Computed values

We ran DD-PBE0 on HSE06 geometries on the C-O pair (C_N–O_N) in h-boron nitride (No. 194) (at the measured lattice, charge +1, spin 1/2, about Cs symmetry, nucleus: N with 3 B at 1.43 to 1.46 Å, 2.53 Å from the atom with the most spin) and found that its isotropic ¹⁴N hyperfine coupling a is 0.77 MHz, its axial ¹⁴N hyperfine coupling b (A∥ = a + 2b) is 1.42 MHz, its quadrupole coupling eQVzz/h of ¹⁴N is -0.38 MHz and its net spin on the atom (in its Voronoi cell) is 0.027 electrons.

We ran PBEsol on HSE06 geometries on Fe on Ga's site next to O on N's site in wurtzite GaN (P63mc) (charge 0, spin 2, about Cs symmetry, nucleus: N with 3 Ga at 1.90 to 1.92 Å and 1 Fe at 2.07 Å, 2.07 Å from the atom with the most spin) and found that its isotropic ¹⁴N hyperfine coupling a is 3.40 MHz, its axial ¹⁴N hyperfine coupling b (A∥ = a + 2b) is 0.76 MHz, its quadrupole coupling eQVzz/h of ¹⁴N is -0.90 MHz and its net spin on the atom (in its Voronoi cell) is 0.080 electrons.

We ran PBEsol on HSE06 geometries on Fe at the Al position (Fe_Al) in wurtzite aluminium nitride (charge -1, spin 2, about Cs symmetry, nucleus: N with 3 Al at 1.84 to 1.85 Å and 1 Fe at 2.04 Å, 2.04 Å from the atom with the most spin, mean of 2 alike) (remark: not a gapped ground state in this method) and found that its isotropic ¹⁴N hyperfine coupling a is 1.76 MHz, its axial ¹⁴N hyperfine coupling b (A∥ = a + 2b) is 0.59 MHz, its quadrupole coupling eQVzz/h of ¹⁴N is -0.21 MHz and its net spin on the atom (in its Voronoi cell) is 0.101 electrons.